Calculated properties

crystal; system; method; remark; log10 k_fwd (s⁻¹) at 200 °C; log10 k_fwd (s⁻¹) at 300 °C; log10 k_fwd (s⁻¹) at 400 °C; log10 of the reverse reaction rate per site in s⁻¹ at unit coverages and 300 °C
decomposition of adsorbed cyclo[CH2CH2CH2CHCHCH] to adsorbed 1,3-cyclohexadiene and adsorbed H on Ir(111); chd: 1,3-cyclohexadiene; harmonic transition-state theory on r²SCAN+rVV10//rev-vdW-DF2; the same calculation in rev-vdW-DF2 missed its lab check on barriers; 7.6; 8.6; 9.2; 5.4